First-principles data

At the LAK ΔSCF on r2SCAN geometries level, the nearest metal to an H on metal at an O vacancy holding two H (charge +2) in amorphous indium zinc oxide with an atomic In:Zn ratio of 5:1 (remark: not checked against measurements; a learned potential made the glass; some sites include a lasting rearrangement of the glass) shows a scatter (1σ) of the core-level In 3d binding-energy shift (over 4 sites where that is In) of 0.23 eV.